Computed values

BaCaRh2Ge2 in P4mm, substitutional Sb impurity at the Ge site (site 2 of 2), 1/8 substitution
functional: DFT-HSE06
remark: doubtful: the average over energy may be far from the value at the Fermi level itself, and can even change the other way
density of states within about 0.4 eV of the Fermi level: 0.380 states/eV per atom

FeCo5 in R32, substitutional Ni impurity at the Fe site, 1/4 substitution
functional: PBEsol+DMFT
largest lasting moment of a d shell in the paramagnet: 1.711 μB
largest instantaneous moment of a d shell: 2.357 μB